Calculated properties

DFT-HSE06 predicts that Ga substituting for Cd (next to 4 Se) in Cd3Se2Te [P31m] (1 in 18) (remark: doubtful: it includes the strain energy of another functional's geometry) has a substitution energy of 1.22 eV.
DFT (LDA) predicts that In-site Mg in InFeB2O6 [R-3] (1 in 7) (remark: not the ground state; doubtful: it includes the strain energy of another functional's geometry) has a substitution energy of -1.05 eV.
rev-vdW-DF2 predicts that Bi substituting for Se (site 1 of 3) in Hf2Ti2S5Se3 [Pm] (1 in 6) (remark: doubtful: it includes the strain energy of another functional's geometry) has a substitution energy of 2.30 eV.
DFT-HSE06 gives Br substituting for Se (site 5 of 5) in ZrPt3Se5Te3 [P3m1] (1 in 15) (remark: doubtful: it includes the strain energy of another functional's geometry) a substitution energy of 0.13 eV.
DFT-PBEsol predicts that Co-site Au (site 1 of 4) in Co4Si5 [P21/m] (1 in 16) has a substitution energy of 1.60 eV.
PET-OMat-S (machine-learned potential) gives Mo-site Pb in rhombohedral molybdenum diboride (1 in 8) a substitution energy of 7.52 eV.
PET-MAD-S 1.6 (machine-learned potential) gives P substituting for Sb in CdSb2 [P-3m1] (1 in 18) a substitution energy of 0.38 eV.
N12 gives Ir substituting for Mg (4-fold site) in Mg2SiO4 [Cmc21] (1 in 12) (remark: doubtful: it includes the strain energy of another functional's geometry) a substitution energy of 7.47 eV.